Calculated properties

| formula | symmetry | system | method | result |
|---|---|---|---|---|
| Se5 Sr6 Te1 | C2/m, no. 12 | temperature: 300 K | r2SCAN+rVV10 | lattice thermal conductivity κ_L 7.3 W/(m K); κ_L (isotopically pure) 7.5 W/(m K); lattice thermal conductivity including grain-boundary scattering (100 nm grains) 4.8 W/(m K); phononic thermal diffusivity 5.7 mm²/s; C_V 1.28 MJ/(m³ K); mode-heat-capacity-weighted average anharmonic linewidth as a percentage of frequency 0.76 |
| Ca1 Sn5 Te6 | C2/m, no. 12 | mobile holes (h⁺) | HSE06 + spin-orbit coupling | Seebeck coefficient at 300 K and a carrier concentration of 1e+18 cm⁻³ 257 μV/K; Seebeck coefficient at 300 K and a carrier concentration of 1e+19 cm⁻³ 153 μV/K; Seebeck coefficient at 300 K and a carrier concentration of 1e+20 cm⁻³ 95 μV/K; Seebeck coefficient at 300 K and a carrier concentration of 1e+21 cm⁻³ 38 μV/K |